Simulation summary

| Compound | Space group | System | Theory | Remark | Result |
|---|---|---|---|---|---|
| monoclinic HfO2 | P21/c | Si on Hf's site next to interstitial Cu, charge +2, spin 1/2, about C1 symmetry, nucleus: O with 1 Cu at 1.95 Å and 3 Hf at 2.13 to 2.27 Å, 1.95 Å from the atom with the most spin | DD-PBE0 on HSE06 geometries | - | isotropic ¹⁷O HFCC -35.0 MHz; axial component of the ¹⁷O hyperfine tensor, (A∥ − A_iso)/2 -14.8 MHz; ¹⁷O nuclear quadrupole coupling e²Qq/h -3.32 MHz; spin-up minus spin-down electron count in the atom's Voronoi cell 0.081 electrons |
| α-Al2O3 | - | Si replacing Al neighboring Y replacing Al, charge 0, spin 1/2, about C3 symmetry, nucleus: O with 4 Al at 1.86 to 2.00 Å, 4.91 Å from the atom with the most spin, mean of 3 alike | r²SCAN on HSE06 geometries | this charge is never the stable one; in a test radical the isotropic part was over 25% off the all-electron value | isotropic ¹⁷O HFCC -3.62 MHz; axial component of the ¹⁷O hyperfine tensor, (A∥ − A_iso)/2 -0.58 MHz |